Calculated properties

Formula & Symmetry & Case & Theory & Remark & Result \\
\hline
CuRh2O4 & I41/amd & neutral O vacancy, O-rich & r2SCAN & - & ΔE$_f$ without atomic relaxation 3.29 eV; net moment change 0.0 μB \\
wurtzite GaN & P63mc & Al on Ga's site next to interstitial Ga & HSE06 & the host may rearrange around Al_Ga–Ga_i(+1) & net magnetic moment of the defect with charge +1 0 μB \\
YbZnIn & P63/mmc & (11-24) surface, ending in YbZnIn over YbZnIn & r2SCAN & - & out-of-plane displacement of outer indium atoms (positive away from the slab centre) -0.11 Å; out-of-plane displacement of outer zinc atoms (positive away from the slab centre) -0.39 Å; out-of-plane displacement of outer ytterbium atoms (positive away from the slab centre) -0.05 Å \\
MnPd5S & P4/mmm & (100) surface, ending in MnPd2 over Pd3S & r2SCAN & - & work function 4.49 eV \\
tetragonal zirconium monosulfide (ZrS) & I4$_1$md, tetragonal & (103) face, outermost layer S, subsurface ZrS, from the bulk band edges & HSE06 & - & electron affinity (EA) 3.50 eV \\
rock-salt magnesium monosulfide & Fm$\bar{3}$m, cubic & (210) face, outermost layer MgS, subsurface MgS, from the bulk band edges & HSE06 & - & valence band maximum below the vacuum level 6.07 eV \\
orthorhombic Gd$_3$Zn$_{11}$ & Immm, orthorhombic & (100) face, outermost layer Gd$_3$Zn$_{11}$, subsurface Gd$_3$Zn$_{11}$ & r2SCAN & - & work function 4.12 eV \\
Sr3Ga3Al & C2/m & (010) surface, ending in Sr3Ga3Al over Sr3Ga3Al & r2SCAN & - & surface formation energy 0.81 J/m^2 \\
BaV2F12 & C2 & (001) surface, ending in F over F and F & r2SCAN+rVV10 & - & cleavage energy 10.5 meV/Å²; isotropic part of the surface stress tensor (positive for tension) -0.1 N/m \\
orthorhombic Ba$_4$Y$_2$Cu$_5$FeO$_{14}$ & Cmmm, orthorhombic & (130) face, outermost layer half a layer of O, subsurface O, O, O, BaCu and YCu and, on the other side, outermost layer half a layer of O, subsurface O, O, O, BaCu and YFe & r2SCAN & - & γ$_{avg}$ 1.04 J/m^2; average of the principal surface stresses (mean of both faces, tension positive) 1.0 N/m \\
half-Heusler MgNiSb & F-43m & (110) surface, ending in MgNiSb over MgNiSb & r2SCAN & - & out-of-plane displacement of outer magnesium atoms (positive away from the slab centre) -0.01 Å; out-of-plane displacement of outer nickel atoms (positive away from the slab centre) -0.16 Å; out-of-plane displacement of outer antimony atoms (positive away from the slab centre) 0.02 Å \\
As2Te2S & R-3m & (0001) surface, ending in Te over As, from the bulk band edges & HSE06 & - & valence band maximum below the vacuum level 5.01 eV \\
4H-AlN & P63mc & Si on N's site, site 2a at 0 0 0.31 & HSE06 & further charges may be stable & E(+3/+2) - E$_{VBM}$ 1.36 eV; E$_{CBM}$ - E(+3/+2) 3.95 eV; E(+2/+1) - E$_{VBM}$ 1.88 eV; E$_{CBM}$ - E(+2/+1) 3.42 eV; E(+1/0) - E$_{VBM}$ 2.03 eV; E$_{CBM}$ - E(+1/0) 3.27 eV \\
NiZn$_{0.476}$Sc$_{0.524}$Sb & F$\bar{4}$3m, cubic & chemically disordered alloy & r2SCAN & - & average nearest-neighbor distance d(Ni–Zn) 2.58 Å; average nearest-neighbor distance d(Ni–Sc) 2.63 Å \\
trigonal BaPtTaO$_6$ & P312, trigonal & (11$\bar{2}$2) face, outermost layer half a layer of O, subsurface O, half a layer of O and BaPtTa & r2SCAN & - & work function 6.46 eV \\
orthorhombic copper(I) dicyanamide (CuC$_2$N$_3$) & Cmcm, orthorhombic & $\mathrm{Zn_{Cu}}$ defect & r2SCAN+rVV10 with HSE06 band edges & - & number of unpaired electrons (q = +1) 0.00; number of unpaired electrons (q = 0) 1; number of unpaired electrons (q = -1) 0.00 \\
monoclinic silver indium pyrophosphate (AgInP$_2$O$_7$) & P2$_1$/c, monoclinic & (11$\bar{1}$) face, outermost layer 2 O (out of 5 O), subsurface O (out of PO$_2$), P, Ag, Ag, O, PO (out of PO$_2$), 3 O (out of 5 O) and O & r2SCAN & - & computed electronic band gap of the surface 1.88 eV \\
monoclinic zirconium(IV) oxide & - & ($\mathrm{Si_{Zr}}$–$\mathrm{Si_{Zr}}$) defect complex & HSE06 & some electrons of Si_Zr–Si_Zr(-2) may be the host's own; shallow levels aren't counted & lowest charge at which the defect is stable -2 e \\
orthorhombic Ta$_2$Sb$_2$S$_7$ & Imm2, orthorhombic & $\mathrm{Se_{S}}$ defect, site 4d at 0 0.31 0.18, in the growth that favours it most & r2SCAN+rVV10 with HSE06 band edges & - & E$_{form}$ at the VBM (q = +2) 0.43 eV; E$_{form}$ at the VBM (q = +1) 0.24 eV; E$_{form}$ at the VBM (q = 0) 0.15 eV \\
cubic ordered AlSb$_{0.125}$As$_{0.875}$ & F$\bar{4}$3m, cubic & - & r2SCAN & - & formation energy -0.56 eV atom⁻¹ \\
NiWO4 & P2/c & (011) surface, ending in O over Ni, from the bulk band edges & HSE06 & - & electron affinity (EA) 3.31 eV \\
monoclinic BaIr$_2$Si$_2$ & P2$_1$/c, monoclinic & hafnium dissolved at low concentration & r2SCAN & it replaces Si & solution energy at the solubility limit 1.58 eV; change in volume on solute incorporation 15.9 Å³ per solute atom \\
cubic V$_3$Fe & Pm$\bar{3}$n, cubic & (100) face, outermost layer V$_2$Fe, subsurface V & r2SCAN & - & work function 4.61 eV \\
wurtzite zinc monoxide & P6$_3$mc, hexagonal & ($\mathrm{Sn_{Zn}}$–$\mathrm{S_{O}}$) defect complex & r2SCAN & - & complex binding energy (positive = bound) for $\mathrm{S_{O}}^{0}$ + $\mathrm{Sn_{Zn}}^{+2}$ -> ($\mathrm{S_{O}}$–$\mathrm{Sn_{Zn}}$)$^{+2}$ 0.00 eV \\
C1b MnNiSb & - & (100) face, outermost layer half a layer of Ni, subsurface MnSb & r2SCAN & - & surface formation energy 1.44 J/m^2 \\
orthorhombic yttrium(III) fluoride & - & oxygen interstitial migration, -2 charge state & HSE06 & this method missed its lab check & E$_{mig}$ (within the (1 0 0) plane) 0.95 eV \\
orthorhombic ordered MgGe$_{0.5}$Si$_{0.5}$N$_2$ & Pmn2$_1$, orthorhombic & $\mathrm{Al_{Si}}$ defect & HSE06 & further charges may be stable & E(0/−1) - E$_{VBM}$ 0.75 eV; E$_{CBM}$ - E(0/−1) 3.22 eV \\
triclinic V$_2$P$_4$S$_{13}$ & P$\bar{1}$, triclinic & (001) face, outermost layer S, subsurface S, from the bulk band edges & r2SCAN+rVV10 & - & valence band maximum below the vacuum level 6.52 eV \\
orthorhombic CsOH·2H$_2$O & Pca2$_1$, orthorhombic & $\mathrm{Cl_{O}}$ defect, site 4a at 0.2 0.19 0.69, in the growth that favours it most & r2SCAN with HSE06 band edges & - & E$_{form}$ at the VBM (q = +1) -2.40 eV; E$_{form}$ at the VBM (q = -1) 6.76 eV \\
triclinic ordered Hf$_{0.75}$Ti$_{0.25}$O$_2$ & P$\bar{1}$, triclinic & $\mathrm{Cr_{Hf}}$ defect, site 2i at 0.22 0.79 0.77 & HSE06 & - & E(+2/+1) - E$_{VBM}$ 0.63 eV; E$_{CBM}$ - E(+2/+1) 4.04 eV; E(+1/0) - E$_{VBM}$ 1.14 eV; E$_{CBM}$ - E(+1/0) 3.52 eV; E(0/−1) - E$_{VBM}$ 1.69 eV; E$_{CBM}$ - E(0/−1) 2.97 eV \\
Cu$_2$ZnSn$_{0.125}$Ge$_{0.875}$S$_4$ & Pmn2$_1$, orthorhombic & chemically disordered alloy & HSE06 & - & band gap from the valence band maximum to the conduction band edge near k = (0, 0, 0.34) 2.01 eV \\
cubic NiIrCuGa & F$\bar{4}$3m, cubic & (111) face, outermost layer half a layer of Ni, subsurface Ga and, on the other side, outermost layer half a layer of Ni, subsurface Cu & r2SCAN & - & γ$_{avg}$ 2.08 J/m^2; average of the principal surface stresses (mean of both faces, tension positive) 2.1 N/m \\